* BaCa4Se4Te in C2/m, No. 12: AK13 (remark: doubtful) mean electron effective mass 0.54 m_e
* YbZn11 in I4_1/amd, No. 141: r2SCAN+D4 (remark: doubtful: it includes the strain energy of another functional's geometry) formation energy -0.21 eV/atom
* GaGeN2Ti4 in P-6m2, No. 187, substitutional Sn on the Ga site (SnGa), 1 out of 4: r2SCAN+rVV10+SOC (remark: doubtful) substitution energy 0.44 eV
* Cd3Mg3S5Se in Pm, No. 6: r²SCAN lattice constant a 7.108 Å, lattice constant b 4.111 Å, lattice constant c 10.09 Å
* AgSb2Te4 in R-3m, No. 166: r2SCAN+D3(BJ) calculated band gap 0.00 eV
* Pt3Ti5 in P6_3/mcm, No. 193, neutral Ti vacancy (VTi) (15-fold site), Ti-rich environment, 32 atoms per supercell: GGA-PBEsol formation energy 3.33 eV
* Zr3IrRhAuZn3 in P3, Li substituting for Zn, 1 in 9: LDA (remark: doubtful: it includes the strain energy of another functional's geometry) substitution energy 0.43 eV
* CaLa2Zn (010) surface in Immm, No. 71, film thickness 10.8 Å: r2SCAN+D3(BJ) density of states within about 0.2 eV of the Fermi level 1.083 states/eV per atom
* AuCrSe4 in P2/m, No. 10, neutral Se vacancy (VSe) (next to 2 Cr and 1 Se), 24-atom host supercell, chemical potentials taken from the elemental phases: r2SCAN+rVV10 (remark: doubtful: it includes the strain energy of another functional's geometry) formation energy 1.54 eV
* In2Ga2P3As in Pm, Pb substituting for In (site 1 of 4), 1 in 8: MACE-MPA-0 (machine-learned potential) substitution energy 1.30 eV
* γ-Mg2O4Si, substitutional Mo on the Mg site (MoMg), 1 out of 16: r²SCAN calculated widest gap near the Fermi level 3.113 eV, calculated gap between filled and empty levels 1.821 eV; vs measured: undoped Mg2O4Si (forsterite, Pnma): band gap = 8.8 eV
* Ce2N2Se (11-20) surface in P-3m1, No. 164, film thickness 7.8 Å: HSE calculated band gap 2.18 eV
* MgMoF6 in P-31c: GGA-PBEsol density of states within about 0.4 eV of the Fermi level 0.511 states/eV per atom, spin polarisation near the Fermi level 99.99 %, largest spin moment on one atom 1.246 μB
* Mg5MnPt6 in Immm, No. 71: PET-OMat-S (machine-learned potential) shear modulus (Hill average) 61.41 GPa, Young's modulus (Hill average) 158.8 GPa, Poisson's ratio (Hill average) 0.293, longitudinal speed of sound in a polycrystal 4.206 km/s, transverse speed of sound in a polycrystal 2.275 km/s, elastic Debye temperature 301.8 K
* Rh3BSn in P4/mbm: SevenNet-0 (machine-learned potential) bulk modulus 172 GPa
* Pb2SeTe in Pmmn, No. 59, neutral Pb on the Te site (PbTe), calculated in a cell of 32 atoms: LDA (remark: doubtful) net spin moment of the cell 0.240 μB, largest spin moment on one atom 0.030 μB